First-principles data

| compound | symmetry | system | functional | remark | result |
|---|---|---|---|---|---|
| cubic ZnSe | - | F_Se, charge state +1, off-center F, free-carrier scattering neglected, defect concentration 1×10²⁰ cm⁻³ | HSE06 (partly with r2SCAN force constants) + T-matrix and Boltzmann transport | the same calculation in r2SCAN missed its lab check on dopants that give free carriers | mean phonon-defect scattering rate at 0.5 THz (mass perturbation only) 0.015 ns⁻¹; mean phonon-defect scattering rate at 1 THz (mass perturbation only) 0.26 ns⁻¹; mean phonon-defect scattering rate at 1.5 THz (mass perturbation only) 1.5 ns⁻¹; mean phonon-defect scattering rate at 2 THz (mass perturbation only) 6.9 ns⁻¹; mean phonon-defect scattering rate at 3 THz (mass perturbation only) 21 ns⁻¹ |
| 3C-SiC | F-43m, cubic | Li_C, 1 × 10²⁰ defects per cm³ in the +1 charge state, 2 unpaired spins each, lithium displaced to an interstitial-like position next to its vacated site, excluding scattering by free carriers | PBEsol (partly with r2SCAN force constants) + T-matrix and Boltzmann transport | the same calculation in r2SCAN missed its lab check on dopants that give free carriers; leaves out scattering by the defect's spin or reorientation; from a small supercell, whose images affect the defect strongly; rough, as an atom is too loosely held to be harmonic; sensitive to a small gap between the defect's levels | mean phonon-defect scattering rate at 2 THz (mass perturbation only) 0.0024 ns⁻¹; mean phonon-defect scattering rate at 3 THz (mass perturbation only) 0.012 ns⁻¹; mean phonon-defect scattering rate at 4 THz (mass perturbation only) 0.041 ns⁻¹; mean phonon-defect scattering rate at 6 THz (mass perturbation only) 0.23 ns⁻¹; mean phonon-defect scattering rate at 8 THz (mass perturbation only) 0.99 ns⁻¹; mean phonon-defect scattering rate at 12 THz (mass perturbation only) 1.2 ns⁻¹ |
| ZnInGaO4 | R3m, rhombohedral | Li_Zn, modeled as ordered, q = -1 defects at 1E20/cm³, no phonon scattering by electrons or holes | PBEsol (partly with r2SCAN force constants) + T-matrix and Boltzmann transport | the same calculation in r2SCAN missed its lab check on dopants that give free carriers; the real, disordered material conducts heat much less well | mean phonon-defect scattering rate at 1.5 THz (mass perturbation only) 0.39 ns⁻¹ |